Calculated properties

PBEsol with ACBN0's U's predicts that CaZn<sub>3</sub>Ti<sub>4</sub>O<sub>12</sub> [Im-3] has a theoretical band gap by ACBN0 of 3.14 eV.